DFT results

Calculations on hole carriers in SrV2O2F8 (No. 12) with r2SCAN with spin–orbit coupling (remark: The holes are so heavy that they may hop rather than move in bands, which the calculation assumes) yield a Seebeck coefficient S at T = 600 K and doping concentration 1e+18 cm⁻³ of 864 uV/K, a Seebeck coefficient S at T = 600 K and doping concentration 1e+19 cm⁻³ of 666 uV/K, a Seebeck coefficient S at T = 600 K and doping concentration 1e+20 cm⁻³ of 467 uV/K and a Seebeck coefficient S at T = 600 K and doping concentration 1e+21 cm⁻³ of 268 uV/K. With r2SCAN with spin–orbit coupling, we obtain for hole carriers in C2H3CuN4S (No. 14) (remark: The holes are so heavy that they may hop rather than move in bands, which the calculation assumes) a Seebeck coefficient S at T = 600 K and doping concentration 1e+18 cm⁻³ of 849 uV/K, a Seebeck coefficient S at T = 600 K and doping concentration 1e+19 cm⁻³ of 650 uV/K, a Seebeck coefficient S at T = 600 K and doping concentration 1e+20 cm⁻³ of 452 uV/K and a Seebeck coefficient S at T = 600 K and doping concentration 1e+21 cm⁻³ of 253 uV/K. With r2SCAN with spin–orbit coupling, we obtain for hole carriers in hexagonal barium hydride a Seebeck coefficient S at T = 600 K and doping concentration 1e+18 cm⁻³ of 528 uV/K, a Seebeck coefficient S at T = 600 K and doping concentration 1e+19 cm⁻³ of 331 uV/K, a Seebeck coefficient S at T = 600 K and doping concentration 1e+20 cm⁻³ of 145 uV/K and a Seebeck coefficient S at T = 600 K and doping concentration 1e+21 cm⁻³ of 52 uV/K. With r2SCAN with spin–orbit coupling, we obtain for n-type carriers in tristrontium tungstate (No. 14) a Seebeck coefficient S at T = 600 K and doping concentration 1e+18 cm⁻³ of -671 uV/K, a Seebeck coefficient S at T = 600 K and doping concentration 1e+19 cm⁻³ of -474 uV/K, a Seebeck coefficient S at T = 600 K and doping concentration 1e+20 cm⁻³ of -285 uV/K and a Seebeck coefficient S at T = 600 K and doping concentration 1e+21 cm⁻³ of -131 uV/K. Calculations on hole carriers in NASICON-type sodium titanium phosphate with r2SCAN with spin–orbit coupling yield a Seebeck coefficient S at T = 600 K and doping concentration 1e+18 cm⁻³ of 676 uV/K, a Seebeck coefficient S at T = 600 K and doping concentration 1e+19 cm⁻³ of 478 uV/K, a Seebeck coefficient S at T = 600 K and doping concentration 1e+20 cm⁻³ of 281 uV/K and a Seebeck coefficient S at T = 600 K and doping concentration 1e+21 cm⁻³ of 99 uV/K. With HSE06 with spin–orbit coupling, we obtain for electrons in Na2LiAlH6 (Fm-3m) a Seebeck coefficient S at T = 600 K and doping concentration 1e+18 cm⁻³ of -667 uV/K, a Seebeck coefficient S at T = 600 K and doping concentration 1e+19 cm⁻³ of -470 uV/K, a Seebeck coefficient S at T = 600 K and doping concentration 1e+20 cm⁻³ of -278 uV/K and a Seebeck coefficient S at T = 600 K and doping concentration 1e+21 cm⁻³ of -119 uV/K. Calculations on hole carriers in YAuGe (No. 186) with HSE06 with spin–orbit coupling yield a Seebeck coefficient S at T = 600 K and doping concentration 1e+18 cm⁻³ of -25 uV/K, a Seebeck coefficient S at T = 600 K and doping concentration 1e+19 cm⁻³ of -23 uV/K and a Seebeck coefficient S at T = 600 K and doping concentration 1e+20 cm⁻³ of -6 uV/K. With r2SCAN with spin–orbit coupling, we obtain for holes in SrP3 (C2/m) (remark: The undoped crystal's own electrons and holes change the coefficient by 10 μV/K or more up to 10¹⁹ per cm³ at 300 K, up to 10²⁰ at 600 K and up to 10²⁰ at 900 K, and the second set's often at heavier doping and lower temperature too. Those values hang on the gap, and on giving electrons and holes the same relaxation time. r2SCAN can close a real gap. HSE06 gives these bands a gap of 0.31 eV) a Seebeck coefficient S at T = 600 K and doping concentration 1e+18 cm⁻³ of 35 uV/K, a Seebeck coefficient S at T = 600 K and doping concentration 1e+19 cm⁻³ of 93 uV/K, a Seebeck coefficient S at T = 600 K and doping concentration 1e+20 cm⁻³ of 146 uV/K and a Seebeck coefficient S at T = 600 K and doping concentration 1e+21 cm⁻³ of 31 uV/K. Calculations on n-type carriers in CsSn2Cl5 (No. 140) with HSE06 with spin–orbit coupling yield a Seebeck coefficient S at T = 600 K and doping concentration 1e+18 cm⁻³ of -634 uV/K, a Seebeck coefficient S at T = 600 K and doping concentration 1e+19 cm⁻³ of -437 uV/K, a Seebeck coefficient S at T = 600 K and doping concentration 1e+20 cm⁻³ of -252 uV/K and a Seebeck coefficient S at T = 600 K and doping concentration 1e+21 cm⁻³ of -123 uV/K. Calculations on hole carriers in BiAl2Se4 (No. 126) with r2SCAN with spin–orbit coupling yield a Seebeck coefficient S at T = 600 K and doping concentration 1e+18 cm⁻³ of 772 uV/K, a Seebeck coefficient S at T = 600 K and doping concentration 1e+19 cm⁻³ of 573 uV/K, a Seebeck coefficient S at T = 600 K and doping concentration 1e+20 cm⁻³ of 375 uV/K and a Seebeck coefficient S at T = 600 K and doping concentration 1e+21 cm⁻³ of 177 uV/K. With r2SCAN with spin–orbit coupling, we obtain for electrons in Ca2Sb2O7 (Imma) a Seebeck coefficient S at T = 600 K and doping concentration 1e+18 cm⁻³ of -448 uV/K, a Seebeck coefficient S at T = 600 K and doping concentration 1e+19 cm⁻³ of -254 uV/K and a Seebeck coefficient S at T = 600 K and doping concentration 1e+20 cm⁻³ of -94 uV/K. With r2SCAN with spin–orbit coupling, we obtain for n-type carriers in AgNbO(SeO3)2 (No. 63) a Seebeck coefficient S at T = 600 K and doping concentration 1e+18 cm⁻³ of -739 uV/K, a Seebeck coefficient S at T = 600 K and doping concentration 1e+19 cm⁻³ of -540 uV/K, a Seebeck coefficient S at T = 600 K and doping concentration 1e+20 cm⁻³ of -343 uV/K and a Seebeck coefficient S at T = 600 K and doping concentration 1e+21 cm⁻³ of -156 uV/K. With r2SCAN with spin–orbit coupling, we obtain for hole carriers in strontium metaborate (No. 14) (remark: The holes are so heavy that they may hop rather than move in bands, which the calculation assumes) a Seebeck coefficient S at T = 600 K and doping concentration 1e+18 cm⁻³ of 836 uV/K, a Seebeck coefficient S at T = 600 K and doping concentration 1e+19 cm⁻³ of 638 uV/K, a Seebeck coefficient S at T = 600 K and doping concentration 1e+20 cm⁻³ of 439 uV/K and a Seebeck coefficient S at T = 600 K and doping concentration 1e+21 cm⁻³ of 240 uV/K. Calculations on electrons in Na2SeO4 (Fddd) with HSE06 with spin–orbit coupling yield a Seebeck coefficient S at T = 600 K and doping concentration 1e+18 cm⁻³ of -497 uV/K, a Seebeck coefficient S at T = 600 K and doping concentration 1e+19 cm⁻³ of -302 uV/K and a Seebeck coefficient S at T = 600 K and doping concentration 1e+20 cm⁻³ of -126 uV/K. Calculations on hole carriers in CsSnSe3 (No. 2) with r2SCAN with spin–orbit coupling (remark: The undoped crystal's own electrons and holes change the coefficient by 10 μV/K or more up to 10¹⁸ per cm³ at 900 K, and the second set's often at heavier doping and lower temperature too. Those values hang on the gap, and on giving electrons and holes the same relaxation time. r2SCAN usually makes a gap too narrow. HSE06 gives these bands a gap of 1.89 eV) yield a Seebeck coefficient S at T = 600 K and doping concentration 1e+18 cm⁻³ of 707 uV/K, a Seebeck coefficient S at T = 600 K and doping concentration 1e+19 cm⁻³ of 509 uV/K, a Seebeck coefficient S at T = 600 K and doping concentration 1e+20 cm⁻³ of 315 uV/K and a Seebeck coefficient S at T = 600 K and doping concentration 1e+21 cm⁻³ of 142 uV/K. With r2SCAN with spin–orbit coupling, we obtain for n-type carriers in Cu2CdO4 (No. 141) (remark: The undoped crystal's own electrons and holes change the coefficient by 10 μV/K or more up to 10¹⁸ per cm³ at 600 K and up to 10¹⁹ at 900 K, and the second set's often at heavier doping and lower temperature too. Those values hang on the gap, and on giving electrons and holes the same relaxation time. r2SCAN usually makes a gap too narrow. HSE06 gives these bands a gap of 2.40 eV) a Seebeck coefficient S at T = 600 K and doping concentration 1e+18 cm⁻³ of -651 uV/K, a Seebeck coefficient S at T = 600 K and doping concentration 1e+19 cm⁻³ of -556 uV/K, a Seebeck coefficient S at T = 600 K and doping concentration 1e+20 cm⁻³ of -360 uV/K and a Seebeck coefficient S at T = 600 K and doping concentration 1e+21 cm⁻³ of -171 uV/K. With HSE06 with spin–orbit coupling, we obtain for n-type carriers in NbRuP (No. 62) a Seebeck coefficient S at T = 600 K and doping concentration 1e+18 cm⁻³ of -6 uV/K, a Seebeck coefficient S at T = 600 K and doping concentration 1e+19 cm⁻³ of -6 uV/K, a Seebeck coefficient S at T = 600 K and doping concentration 1e+20 cm⁻³ of -6 uV/K and a Seebeck coefficient S at T = 600 K and doping concentration 1e+21 cm⁻³ of -8 uV/K. Calculations on n-type carriers in Ba2ZnN2 (No. 139) with HSE06 with spin–orbit coupling yield a Seebeck coefficient S at T = 600 K and doping concentration 1e+18 cm⁻³ of -605 uV/K, a Seebeck coefficient S at T = 600 K and doping concentration 1e+19 cm⁻³ of -408 uV/K, a Seebeck coefficient S at T = 600 K and doping concentration 1e+20 cm⁻³ of -216 uV/K and a Seebeck coefficient S at T = 600 K and doping concentration 1e+21 cm⁻³ of -68 uV/K. Calculations on holes in Ba2Y3Si2O8F5 (Pba2) with r2SCAN with spin–orbit coupling (remark: The holes are so heavy that they may hop rather than move in bands, which the calculation assumes) yield a Seebeck coefficient S at T = 600 K and doping concentration 1e+18 cm⁻³ of 768 uV/K, a Seebeck coefficient S at T = 600 K and doping concentration 1e+19 cm⁻³ of 570 uV/K, a Seebeck coefficient S at T = 600 K and doping concentration 1e+20 cm⁻³ of 371 uV/K and a Seebeck coefficient S at T = 600 K and doping concentration 1e+21 cm⁻³ of 167 uV/K. Calculations on n-type carriers in δ-alumina trihydrate with HSE06 with spin–orbit coupling yield a Seebeck coefficient S at T = 600 K and doping concentration 1e+18 cm⁻³ of -474 uV/K, a Seebeck coefficient S at T = 600 K and doping concentration 1e+19 cm⁻³ of -279 uV/K and a Seebeck coefficient S at T = 600 K and doping concentration 1e+20 cm⁻³ of -110 uV/K. Calculations on hole carriers in C6H8BKN4 (No. 36) with r2SCAN with spin–orbit coupling (remark: The holes are so heavy that they may hop rather than move in bands, which the calculation assumes) yield a Seebeck coefficient S at T = 600 K and doping concentration 1e+18 cm⁻³ of 858 uV/K, a Seebeck coefficient S at T = 600 K and doping concentration 1e+19 cm⁻³ of 660 uV/K, a Seebeck coefficient S at T = 600 K and doping concentration 1e+20 cm⁻³ of 462 uV/K and a Seebeck coefficient S at T = 600 K and doping concentration 1e+21 cm⁻³ of 263 uV/K. Calculations on electrons in C40 CrSi2 (P6222) with HSE06 with spin–orbit coupling yield a Seebeck coefficient S at T = 600 K and doping concentration 1e+18 cm⁻³ of -728 uV/K, a Seebeck coefficient S at T = 600 K and doping concentration 1e+19 cm⁻³ of -530 uV/K, a Seebeck coefficient S at T = 600 K and doping concentration 1e+20 cm⁻³ of -335 uV/K and a Seebeck coefficient S at T = 600 K and doping concentration 1e+21 cm⁻³ of -160 uV/K. With r2SCAN with spin–orbit coupling, we obtain for hole carriers in Bi3O2S3 (No. 139) (remark: The undoped crystal's own electrons and holes change the coefficient by 10 μV/K or more up to 10¹⁹ per cm³ at 300 K, up to 10²⁰ at 600 K and up to 10²¹ at 900 K, and the second set's often at heavier doping and lower temperature too. Those values, of which some even have their sign reversed, hang on the gap, and on giving electrons and holes the same relaxation time. r2SCAN usually makes a gap too narrow. HSE06 gives these bands a gap of 0.36 eV) a Seebeck coefficient S at T = 600 K and doping concentration 1e+18 cm⁻³ of -102 uV/K, a Seebeck coefficient S at T = 600 K and doping concentration 1e+19 cm⁻³ of -88 uV/K, a Seebeck coefficient S at T = 600 K and doping concentration 1e+20 cm⁻³ of 97 uV/K and a Seebeck coefficient S at T = 600 K and doping concentration 1e+21 cm⁻³ of 114 uV/K. Calculations on electrons in TeF4 (P212121) with HSE06 with spin–orbit coupling yield a Seebeck coefficient S at T = 600 K and doping concentration 1e+18 cm⁻³ of -717 uV/K, a Seebeck coefficient S at T = 600 K and doping concentration 1e+19 cm⁻³ of -519 uV/K, a Seebeck coefficient S at T = 600 K and doping concentration 1e+20 cm⁻³ of -323 uV/K and a Seebeck coefficient S at T = 600 K and doping concentration 1e+21 cm⁻³ of -142 uV/K.